| Compound | Space group | System | Theory | Remark | Result | lab value |
|---|---|---|---|---|---|---|
| Ti$_4$TaGa$_4$Al | #12 | - | DFT (PBE) | - | energy of formation -0.39 eV per atom | - |
| Cu$_2$CoPtAl$_4$ | #65 | (100) biaxial strain, ε = +1% | MACE-MPA-0 (machine-learned potential) | doubtful: it relaxed to a cell whose proportions differ from the given one's by over 8% | energy relative to the unstrained cell 0.599 meV/atom; mean in-plane stress, positive in tension 0.726 GPa | - |
| PbSiGe$_6$ | #38 | uniaxial [010] strain of +1.6%, laterally clamped | PBEsol+D3 | - | energy relative to the unstrained cell 2.187 meV/atom; uniaxial stress, positive in tension 1.758 GPa | - |
| cubic BaTiO3 | Pm-3m | +1.5% biaxial strain in the (001) plane, other dimensions held | optB86b-vdW | - | calculated band gap 1.66 eV | unstrained BaTiO3 (Pm-3m): band gap = 3.41 eV (thermal gap from high-temperature equilibrium conductivity (above 600 C), conductivity minimum vs PO2) |
| Cu$_4$CdCaSn$_2$S$_8$ | #111 | - | DFT (PBEsol) | - | volume 21.2 Å³ per atom | - |
| Fe2CoPd | P4/mmm | - | RPBE | - | density of states within about 0.2 eV of the Fermi level 0.625 states/eV per atom; mean Fermi velocity 3.729 10⁵ m/s; spin polarisation near the Fermi level -56.62 %; largest spin moment on one atom 2.908 μB | - |
| zirconium titanate | #115 | at a pressure of 4 GPa | DFT (PBEsol) | doubtful | hole mass (harmonic mean over directions) 1.536 m_e | - |
| InAlN$_2$ | #33 | - | DFT (LDA) | - | volume 12.5 Å³ per atom | - |